{"compound": "HfW", "space_group": "Pm-3m", "system": "(110) surface, 9.3 Å film", "method": "PBEsol", "theoretical electronic band gap [eV]": 0.00}
{"compound": "SnGe2N4", "space_group": "P21/m", "system": "neutral Ge vacancy (site 1 of 2), 28-atom cell, from the pure elements", "method": "r²SCAN+rVV10", "remark": "doubtful: it includes the strain energy of another functional's geometry", "formation energy E_f [eV]": 9.10}
{"compound": "trigonal TiWCN", "space_group": "P3m1", "method": "r2SCAN", "E_f [eV per atom]": -0.80}
{"compound": "Al4TaNb3Te16", "system": "2D form", "method": "PBEsol", "density of states within about 0.4 eV of the Fermi energy [states/eV per atom]": 0.412, "mixing enthalpy ΔH_mix with respect to AlNbTe4 and AlTaTe4 in the same 2D structure [meV per atom]": -0.283}
{"compound": "triclinic Pt5S2Se8", "space_group": "P1", "method": "rVV10", "density of states within about 0.4 eV of the Fermi energy [states/eV per atom]": 0.229}
{"compound": "Zr2TiN3", "space_group": "P2/m", "system": "neutral Zr vacancy (site 3 of 3), 24-atom cell, from the pure elements", "method": "r2SCAN", "formation energy E_f [eV]": 3.58}
{"compound": "rhombohedral Cu2InAlO4", "space_group": "R-3m", "method": "PBE", "unit cell dimension a [Å]": 3.105, "cell parameter along the c axis [Å]": 34.94}
{"compound": "monoclinic Pt2GeSi", "space_group": "P2_1/m", "method": "revPBE", "remark": "doubtful: it includes the strain energy of another functional's geometry", "E_f [eV per atom]": -0.52}
{"compound": "Ti2SiGe", "space_group": "C2/m", "method": "PBEsol", "density of states within about 0.2 eV of the Fermi energy [states/eV per atom]": 0.512, "average Fermi velocity [10⁵ m/s]": 3.534}
{"compound": "HfO2", "space_group": "P42/nmc", "method": "PBE", "remark": "doubtful: it includes the strain energy of another functional's geometry", "E_f [eV per atom]": -3.51, "lab value": "HfO2 (phase not stated): formation enthalpy = -3.924 eV/atom (298 K)"}
{"compound": "In2GaPAs2", "space_group": "P3m1", "method": "MACE-MPA-0 (machine-learned potential)", "single-crystal elastic constant C44 [GPa]": 21.91, "Poisson's ratio ν_H in the Hill approximation": 0.313, "empirically estimated Vickers hardness [GPa]": 3.761, "polycrystalline P-wave velocity [km s⁻¹]": 4.286, "v_t (polycrystal) [km s⁻¹]": 2.238, "elastic Debye temperature θ_D [K]": 249.3}
{"compound": "orthorhombic Fe3CoPtNi", "space_group": "Amm2", "method": "MACE-MPA-0 (machine-learned potential)", "atomic volume [Å³/atom]": 12.4}